{"formula": "B1 MgO", "case": "Os(Mg) center, charge +3, spin 3/2, about Oh symmetry, nucleus: Mg with 6 O at 2.03 to 2.18 Å, 3.06 Å from the atom with the most spin, mean of 12 alike", "xc": "DD-PBE0 on HSE06 geometries", "quadrupole coupling eQVzz/h of ²⁵Mg [MHz]": -3.25, "net spin on the atom (in its Voronoi cell) [electrons]": 0.002}
{"formula": "Hf(HF)(NH)F/HfN(100) with mixed Hf/N termination", "xc": "rev-vdW-DF2", "remark": "some starts fell apart, so it may be short-lived", "Hf-N bond length within the adsorbate [Å]": 1.97, "N-H bond length within the adsorbate [Å]": 1.02}